At the vdW-DF2 level, Sr2NH [P-3m1, no. 164] shows an atomic volume of 21.0 Å^3/atom. At the PET-OMat-S (machine-learned potential) level, PdRh3 [P-6m2, no. 187] shows an atomic volume of 14.4 Å^3/atom.